[r2SCAN+rVV10] MeOH adsorbed on hydroxylated hexagonal La2O3(0001), with 10.0 OH per nm², molecular adsorption, coverage 0.83 nm⁻² (remark: one of several forms of this termination; the surface is metastable, as it has a lower form; a bond of the surface opens): shortest O_ads–La_surf bond distance = 2.66 Å, d_min(H···O) of O-H···O hydrogen bonds, adsorbate H to acceptor = 1.52 Å, maximum change in O–H bond length upon adsorption = 0.062 Å, maximum change in C–H bond length upon adsorption = 0.005 Å, maximum change in C–O bond length upon adsorption = 0.001 Å